First-principles data

Within HSE06 on r2SCAN geometries, an O atom (neighbours In at 2.11 Å (which has 5 O), In at 2.21 Å (6 O), In at 2.36 Å (6 O), In at 2.45 Å (4 O); 3.62 Å from the defect) at an O vacancy holding one H (charge -1; as H on metal; the missing O was bonded to 1 In and 2 Ga; nearest metals Ga at 1.6 Å, In at 1.7 Å, Ga at 2.1 Å, In at 3.5 Å and In at 3.6 Å) in amorphous indium gallium zinc oxide with an atomic ratio of In:Ga:Zn = 4:1:1 (remark: such values missed their lab check; a learned potential made the glass; it may ionize in a larger cell; metals trap two of the electrons, and in HSE06 such forms are almost never as stable as charge +1) is found to have a ¹⁷O quadrupole coupling constant (C_Q) of -1.92 MHz and an asymmetry parameter of the nuclear quadrupole interaction of 0.67.
A Ca–W defect pair (CaHf–WHf) in m-hafnium(IV) oxide (charge +1, spin 1/2, about C1 symmetry, nucleus: Hf with 7 O at 2.04 to 2.23 Å, 2.22 Å from the atom with the most spin) was studied in HSE06 hybrid DFT (remark: this charge is never the stable one; the isotropic part lacks core polarization), where its isotropic hyperfine coupling constant of ¹⁷⁷Hf equals -15.0 MHz and its ¹⁷⁷Hf dipolar HFC A_dip (A∥ = A_iso + 2A_dip) equals -0.66 MHz.
1L-SnTe in the SnS-type phase (at -2% strain along the armchair axis with the other axis held, in a form that is relaxed from a start with the two planes slid opposite ways, and the metals close together between the chalcogens, on the polar form's lattice) was studied in DFT (PBEsol) (remark: not checked against measurements; the gap closes, so it's sensitive to the k-mesh; it has no polar well), where its total energy with respect to the polar structure equals 267.88 meV per 4-atom cell.
Within ωB97M-V/C-PCM//B3LYP-D4, the process S(O)₂(OH)(OOH) + GeH(GeH₃)₃ → H₂SO₄ + Ge(OH)(GeH₃)₃ in the aqueous phase (undissociated molecules at 1 mol/L in pure water, no explicit solvent) (remark: checked against only a few measurements) is found to have a free energy of reaction ΔG_r (T = 25 °C) of -361.0 kJ mol⁻¹.
Within PBEsol on HSE06 geometries, a Be–Mg defect pair (BeGa–MgGa) in wurtzite gallium mononitride [P6₃mc] (charge -1, spin 1/2, about C1 symmetry, nucleus: Ga with 4 N at 1.94 to 1.96 Å, 1.96 Å from the atom with the most spin) (remark: the isotropic part lacks core polarization) is found to have a gallium-69 contact hyperfine constant of -65.4 MHz and a ⁶⁹Ga anisotropic hyperfine parameter b (A∥ = a + 2b) of -1.71 MHz.
Within r2SCAN+rVV10, the reaction O-H* + O-Al(NMe2)2* → (O)2Al(NMe2)* + HNMe2 (later ligand exchange; following O-H* + Al(NMe2)3 → O-Al(NMe2)2* + HNMe2; the grafted Al is bonded to one O and one OH of the surface) on OH-terminated amorphous SiO₂ (4.1 OH nm⁻²) (1.45 nm² cell) (remark: this method missed its lab check on barriers; may be largely strain; one patch of a glass that a learned potential made; the path ends above the lowest product, and the step's own rise may be far lower) is found to have an effective barrier with desorption included (largest climb from any state to a later one along the reaction path) of 1.89 eV.
the reaction AlH(CH3)2* → AlH(CH3)* + CH3* on Al/Ir-terminated IrAl(110) precovered with 9.8 F per nm² (1.02 nm² cell) was studied in RPBE//rev-vdW-DF2 (remark: this method puts whole depositions too far uphill; the surface itself rearranges; the layer rearranges into a higher form than its reference, and a lower one may exist; an adsorbed state may be short-lived; it may split as it lands; the layer has a lower arrangement that the search missed; the search may have missed a lower arrangement of the layer; may include a further rebuilding of the surface), where its ΔE_rxn (species adsorbed separately) equals -0.55 eV.
Within RPBE, Ag at the coincidence interface of Mo(110) with N-terminated WC-type TaN(0001) (one solute atom per 1.05 nm², matched at 15:14 surface cells, rotated by 0.4°, TaN strained by 1.4% and -0.7%) (remark: the same calculation in r2SCAN missed its lab check; an idealized interface, with no sites tried inside the TaN; the fracture surfaces are metastable) is found to have a Rice-Wang ΔW_sep per solute, solute retained on the cleaved Mo surface (< 0 embrittling) of -1.90 eV.
An O atom (of a hydroxyl; neighbours Ga at 1.90 Å (which has 5 O), Ga at 2.10 Å (6 O); H at 0.973 Å; 0.97 Å from the defect) at interstitial H (charge +1; as a hydroxyl; nearest metals Ga at 2.3 Å, Ga at 2.6 Å, Ga at 2.7 Å, Ga at 2.7 Å and Ga at 2.9 Å) in a-Ga₂O₃ was studied in r2SCAN meta-GGA (remark: not checked against measurements; a learned potential made the glass; without the cell's charged background, about 0.2 eV higher per unit of positive charge; with the core hole its sign may differ), where its O 1s BE shift (initial state only) vs. mean O BE of the defect-free film equals 0.80 eV and its O 1s binding energy shift without final-state effects, relative to the same atom in the absence of the defect equals 1.53 eV.
An O atom (bonded to 3 Hf at 2.05 to 2.11 Å; 2.5 Å from the defect's centre; 2.1 Å into the amorphous HfO2 from the interface) at an O vacancy with added H (charge -1; 1.6 Å into the amorphous HfO2 from the interface) in a stack of amorphous HfO2 on amorphous SiO2 was studied in r2SCAN ΔSCF on HSE06 geometries (remark: atoms' shifts narrowly missed their lab check; one small model of the interface; includes a wider rearrangement of the stack; atoms move off their sites), where its O 1s core-level shift (CLS) referenced to the same atom in the defect-free cell equals -0.56 eV.
Co/Si-terminated CoSi₂(110) with one outermost Co atom replaced by Rh was studied in BEEF-vdW on rescaled rev-vdW-DF2 geometries (remark: the same calculation in rev-vdW-DF2 missed its lab check on pure metals), where its substitution energy of Rh for Co relative to solid Rh and ferromagnetic bulk Co equals -0.82 eV and its segregation energy E_seg with respect to the same type of site at a depth of 3.8 Å (negative if this site is favoured) equals -0.86 eV.
Within harmonic transition-state theory on rev-vdW-DF2, the reaction SiCl2OCH(CH3)2* → CH3CH(CH3)O* + SiCl2* on Si/Ti-terminated Ti5Si3(0001) (remark: this method missed its lab check on barriers; the program warned about an electronic state; the barrier may be too low, as DFT didn't follow the whole path) is found to have a log10(k_f/s⁻¹) at 200 °C of 3.4, a log10(k_f/s⁻¹) at 300 °C of 5.2, a log10(k_f/s⁻¹) at 400 °C of 6.4 and a 300 °C reverse rate constant per site at unit coverages, log10(k/s⁻¹) of -5.5.